DFT-r2SCAN gives tetragonal ordered Mg0.625Cd0.375S (#81) a cell length a of 5.738 Å and a c-axis length of 11.47 Å. DFT-r2SCAN predicts that Ge substituting for Ga in chalcopyrite CuGaS2 (I-42d) (1 in 8) has a cell length a of 5.335 Å, a c-axis length of 10.57 Å, a ⟨d⟩ from the doped site to its 4 NNs of 2.418 Å and a change in average atomic volume of 1.155 %. DFT-PBEsol predicts that monoclinic Pb3Mg2Sn3S8 (#8) has a cell length a of 26.58 Å, a b lattice parameter of 3.999 Å, a c-axis length of 6.920 Å, a ρ of 5.815 g/cm3, a mean nearest-neighbour distance of 2.781 Å and a lattice parameter β (conventional cell) of 95.07 degrees. DFT-r2SCAN gives Ru substituting for Ag (4-fold site) in Ag6SiSO8 (I41/amd) (1 in 12) a cell length a of 6.878 Å, a c-axis length of 18.35 Å, a ⟨d⟩ from the doped site to its 4 NNs of 2.341 Å and a change in average atomic volume of 0.025 %.